Mn at the (10-13)[1-210] symmetric tilt grain boundary in hcp Ru, substituting for Ru, 1.5 solute atoms per nm²
functional: DFT (r2SCAN)
min. Mn-Ru interatomic distance, d_min: 2.49 Å
Bader partial charge on the Mn solute: 0.70 e
expansion normal to the boundary relative to the clean boundary: -0.01 Å
magnetic moment of the Mn solute: 3.22 μ_B